bulk crystalline HfF4 (C2/c), etch reaction HfF4(s) + CO(g) → HfF4(CO)(g) / RPBE//r²SCAN+rVV10 (remark: only r2SCAN+rVV10 has a lab check's verdict) / overall reaction energy per atom removed 0.37 eV
m-HfO2(-111) chlorinated to 9.2 Cl per nm², reaction Hf* + 4 Cl* + 2 Hdmae(g) → Hf vacancy + HfCl2(dmae)2(g) + 2 HCl(g) (dmae = 2-dimethylaminoethoxide) at a top Hf atom (originally bonded to 4 O and 3 Cl), simulation cell with a 1.31 nm² cross-section parallel to the surface / r²SCAN+rVV10 (remark: this method missed its lab check on which materials etch; includes the strain of a crowded layer; may include a rearrangement of the surface) / overall reaction energy per atom removed 0.70 eV